First-principles data

Q: What does r2SCAN meta-GGA give for tetragonal SrNi4GeP2 (P4/mmm)?
A: The principal EFG component Vzz at the P site is -1.46 ×10²¹ V/m² and the asymmetry parameter η of the P EFG tensor is 0.00.

Q: What does r2SCAN+U give for Ba3Ti2TaO9 (P-3m1)?
A: The principal EFG component Vzz at the Ti site is -1.48 ×10²¹ V/m², the asymmetry parameter η of the Ti EFG tensor is 0.00, the Ti quadrupolar coupling magnitude is 8.85 MHz, the highest pure quadrupole resonance frequency of titanium is 1.90 MHz, the principal EFG component Vzz at the Ta site is -0.33 ×10²¹ V/m² and the asymmetry parameter η of the Ta EFG tensor is 0.00.

Q: What does r2SCAN meta-GGA give for orthorhombic La12Cu5In (Immm)?
A: The principal EFG component Vzz at the In site is -4.33 ×10²¹ V/m², the asymmetry parameter η of the In EFG tensor is 0.09, the In quadrupolar coupling magnitude is 80.8 MHz and the highest pure quadrupole resonance frequency of indium is 13.5 MHz.

Task: estimate the r2SCAN meta-GGA result for orthorhombic Ti6NiC4 (Cmcm).
Answer: principal EFG component Vzz at the Ni site -7.07 ×10²¹ V/m², asymmetry parameter η of the Ni EFG tensor 0.06, Ni quadrupolar coupling magnitude 27.7 MHz and highest pure quadrupole resonance frequency of nickel 13.9 MHz

Q: What does r2SCAN meta-GGA give for monoclinic Pt3BiSbSe2 (C2/m)?
A: The principal EFG component Vzz at the Bi site is 18.2 ×10²¹ V/m², the asymmetry parameter η of the Bi EFG tensor is 0.89, the Bi quadrupolar coupling magnitude is 186 MHz, the highest pure quadrupole resonance frequency of bismuth is 28.9 MHz, the principal EFG component Vzz at the Sb site is -6.59 ×10²¹ V/m² and the asymmetry parameter η of the Sb EFG tensor is 0.05.

Q: What does r2SCAN meta-GGA give for monoclinic Mn2Pd8Pt (C2/m)?
A: The principal EFG component Vzz at the Mn site is -0.98 ×10²¹ V/m², the asymmetry parameter η of the Mn EFG tensor is 0.47, the Mn quadrupolar coupling magnitude is 7.86 MHz and the highest pure quadrupole resonance frequency of manganese is 2.27 MHz.

Task: estimate the r2SCAN meta-GGA result for tetragonal ScHfRu2 (P4/mmm).
Answer: principal EFG component Vzz at the Sc site -0.16 ×10²¹ V/m², asymmetry parameter η of the Sc EFG tensor 0.00, Sc quadrupolar coupling magnitude 0.829 MHz, highest pure quadrupole resonance frequency of scandium 0.178 MHz, principal EFG component Vzz at the Hf site 2.27 ×10²¹ V/m² and asymmetry parameter η of the Hf EFG tensor 0.00

Q: What does r2SCAN meta-GGA give for BaAgAl2 (R-3m)?
A: The principal EFG component Vzz at the Ba site is -6.16 ×10²¹ V/m², the asymmetry parameter η of the Ba EFG tensor is 0.00, the Ba quadrupolar coupling magnitude is 35.1 MHz, the highest pure quadrupole resonance frequency of barium is 17.6 MHz, the principal EFG component Vzz at the Ag site is 7.49 ×10²¹ V/m² and the asymmetry parameter η of the Ag EFG tensor is 0.00.

Task: estimate the r2SCAN+rVV10 result for Zn(HF)2(AsF6)2 (P-1).
Answer: principal EFG component Vzz at the Zn site -2.36 ×10²¹ V/m², asymmetry parameter η of the Zn EFG tensor 0.62, Zn quadrupolar coupling magnitude 6.98 MHz, highest pure quadrupole resonance frequency of zinc 1.97 MHz, principal EFG component Vzz at the As site 2.92 ×10²¹ V/m² and asymmetry parameter η of the As EFG tensor 0.62

Q: What does r2SCAN meta-GGA give for orthorhombic Ba3WO5I2 (Cmcm)?
A: The principal EFG component Vzz at the W site is 35.8 ×10²¹ V/m² and the asymmetry parameter η of the W EFG tensor is 0.05.

Q: What does r2SCAN+rVV10 give for tetragonal CsK2CdBr5 (I4/mcm)?
A: The principal EFG component Vzz at the Cs site is -3.67 ×10²¹ V/m², the asymmetry parameter η of the Cs EFG tensor is 0.00, the Cs quadrupolar coupling magnitude is 0.304 MHz, the highest pure quadrupole resonance frequency of cesium is 0.065 MHz, the principal EFG component Vzz at the K site is -1.41 ×10²¹ V/m² and the asymmetry parameter η of the K EFG tensor is 0.02.

Task: estimate the r2SCAN meta-GGA result for monoclinic La4Co2In5 (P2/m).
Answer: principal EFG component Vzz at the Co site 4.11 ×10²¹ V/m², asymmetry parameter η of the Co EFG tensor 0.71, Co quadrupolar coupling magnitude 41.7 MHz and highest pure quadrupole resonance frequency of cobalt 8.46 MHz

Task: estimate the r2SCAN meta-GGA result for tetragonal Ag4GeO5 (I4).
Answer: principal EFG component Vzz at the Ag site 4.11 ×10²¹ V/m², asymmetry parameter η of the Ag EFG tensor 0.86, principal EFG component Vzz at the Ge site 4.66 ×10²¹ V/m², asymmetry parameter η of the Ge EFG tensor 0.00, Ge quadrupolar coupling magnitude 22.1 MHz and highest pure quadrupole resonance frequency of germanium 3.68 MHz

Q: What does r2SCAN meta-GGA give for trigonal LiAsTeO6 (P-31c)?
A: The principal EFG component Vzz at the Li site is -0.011 ×10²¹ V/m², the asymmetry parameter η of the Li EFG tensor is 0.00, the Li quadrupolar coupling magnitude is 0.011 MHz, the highest pure quadrupole resonance frequency of lithium is 0.005 MHz, the principal EFG component Vzz at the As site is 1.96 ×10²¹ V/m² and the asymmetry parameter η of the As EFG tensor is 0.00.

Task: estimate the r2SCAN+rVV10 result for orthorhombic sodium hydroxide.
Answer: principal EFG component Vzz at the Na site 1.63 ×10²¹ V/m², asymmetry parameter η of the Na EFG tensor 0.02, Na quadrupolar coupling magnitude 4.11 MHz, highest pure quadrupole resonance frequency of sodium 2.05 MHz, principal EFG component Vzz at the O site 14.5 ×10²¹ V/m² and asymmetry parameter η of the O EFG tensor 0.01

Q: What does r2SCAN meta-GGA give for tetragonal ordered LaAg2In0.5Al1.5 (P-4m2)?
A: The principal EFG component Vzz at the La site is 5.46 ×10²¹ V/m², the asymmetry parameter η of the La EFG tensor is 0.10, the La quadrupolar coupling magnitude is 27.2 MHz, the highest pure quadrupole resonance frequency of lanthanum is 5.82 MHz, the principal EFG component Vzz at the In site is -6.36 ×10²¹ V/m² and the asymmetry parameter η of the In EFG tensor is 0.00.